Computed values

- Bh CoPt (space group No. 187): DFT (PBEsol) magnetization M 1.1 μB/atom; vs experimental value: CoPt (tetragonal, P4/mmm): saturation moment per atom = 1.18 μB
- Ga4AlAs5 (space group No. 44), (100) facet, 8.1 Å slab: PBE+D3(BJ) (remark: doubtful: it includes the strain energy of another functional's geometry) surface energy γ 0.9 J/m^2